crystal, symmetry, system, method, result
Li8TiO6, P63cm, -, LDA, bulk modulus 85 GPa
Ge3Si3N8, Pm, +1% uniaxial strain along [001], GGA-PBE, strain energy per atom 0.861 meV atom⁻¹; uniaxial stress σ (positive in tension) 2.496 GPa
Ca2FeMoBi4, P-4m2, -, GGA-PBEsol, magnetization M 0.30 μB per atom
Ca2Ta2O7, Fd-3m, -, revTPSS, electron effective mass m* 0.71 m₀
HfZrN2, P4/mmm, "+1.6% biaxial strain in the (001) plane, other dimensions held", PET-MAD-S 1.6 (machine-learned potential), strain energy per atom 10.35 meV atom⁻¹; mean in-plane stress (negative in compression) 8.326 GPa
NbTiSiGe, Pmmm, -, PET-MAD-S 1.6 (machine-learned potential), V/N 15.8 A^3/atom
W2V2Se7Te, P3m1, -, PBE+D3(BJ), mass per unit volume 7.939 g/cm^3; mean NN distance 2.525 Å; lattice constant a 3.315 Å; unit cell dimension c 25.27 Å; mean bond length between the V site and its 6 nearest neighbours 2.485 Å
Rb3Lu2P3, R-3m, -, GGA-PBEsol, average DOS within approximately ±0.2 eV of the Fermi level 0.439 states/eV per atom